First-principles data

compound & space group & system & theory & remark & result \\
\hline
Ag$_2$HgGeTeS$_3$ & Cm, No. 8 & (110) slab, terminated by half a plane of Hg over Te, from the bulk band edges & r²SCAN+rVV10 & - & E$_{vac}$ − E$_{VBM}$ 5.04 eV \\
orthorhombic PbO & - & substitutional Bi on the Pb site & HSE06 hybrid DFT & further charges may be stable & (+1/0) charge transition level above the VBM 2.96 eV; (+1/0) charge transition level below the CBM 0.00 eV \\